Computed values

| Formula | Case | Method | Remark | Result |
|---|---|---|---|---|
| Hf(N(CH3)2)(NH3)Cp adsorbed on Hf/N-terminated HfN(100) | - | rev-vdW-DF2 | - | longest Hf-C bond length in the adsorbate 2.60 Å; longest C-C bond length in the adsorbate 1.52 Å |
| amorphous In-Zn oxide (In:Zn = 2:1) | In atom (bonded to 6 O; 3.75 Å from the defect) at an O vacancy holding one H (charge -1; as H on metal; the missing O was bonded to 3 In; nearest metals In at 1.7 Å, In at 2.3 Å, In at 2.5 Å, In at 3.0 Å and In at 3.0 Å) | LAK on r2SCAN geometries | such values missed their lab check, which had only other elements; a learned potential made the glass; the structure isn't a minimum in HSE06; it may ionize in a larger cell; metals trap two of the electrons, and in HSE06 such forms are almost never as stable as charge +1 | indium-115 quadrupolar coupling C_Q 144 MHz |